With HSE06, we obtain for MoNb (Pm-3m, No. 221) a formation energy of -0.1 eV/atom.
With HSE06, we obtain for ZnAu6Sc (P4/mmm, No. 123) a formation energy of -0.3 eV/atom.
Calculations on TiZrN2 (Cm, No. 8) with r2SCAN+D3(BJ)-ATM yield a formation energy of -1.9 eV/atom.
Calculations on PbCd2O4 (Pbam, No. 55) with PBEsol yield a formation energy of -1.1 eV/atom.
Calculations on Cd4Rh2Mn (P4/mmm, No. 123) with BLYP (remark: doubtful: it includes the strain energy of another functional's geometry) yield a formation energy of 0.0 eV/atom.
With PBEsol, we obtain for HgBeGe2As4 (Aem2, No. 39) a formation energy of 0.0 eV/atom.
With PBEsol, we obtain for Pb2BiScBa2O9 (Cmmm, No. 65) a formation energy of -1.9 eV/atom.
With HSE06, we obtain for Pb2Zr3HfAs2 (P-6m2, No. 187) (remark: doubtful: it includes the strain energy of another functional's geometry) a formation energy of -0.7 eV/atom.
Calculations on Cd3Ag2Au4 (C2/m, No. 12) with PET-OMAD-S (machine-learned potential) yield a formation energy of -0.1 eV/atom.
With PBEsol, we obtain for PtAu7 (I4/mmm, No. 139) a formation energy of 0.0 eV/atom.
Calculations on SrGeF (R-3m) with SevenNet-l3i5 (machine-learned potential) yield a formation energy of -2.2 eV/atom.
With PBEsol, we obtain for Ni3Pt4Ir (I4/mmm, No. 139) a formation energy of 0.0 eV/atom.
With rev-vdW-DF2, we obtain for PdS2Cl6 (P-1, No. 2) a formation energy of -0.5 eV/atom.
With PBEsol, we obtain for InCu2Pd4Y (R-3m, No. 166) a formation energy of -0.5 eV/atom.
Calculations on In2Al5As4Sb3 (R3m) with PBEsol yield a formation energy of -0.2 eV/atom.
With PBEsol, we obtain for BiSbSe3 (P-1, No. 2) a formation energy of -0.3 eV/atom.